DFT results

[r2SCAN on a learned potential's paths] bixbyite In2O3 [Ia-3], In vacancy migration, ion charge: 3, path: the easiest: activation energy for migration = 1.86 eV
[r2SCAN] ZnTe, P_i diffusion, singly negative (remark: The final single points moved r2SCAN's barrier by -0.15 eV, so it depends on the k-points, or on which electronic state a run finds): E_m (along [1 0 -1] and possibly other directions) = 0.49 eV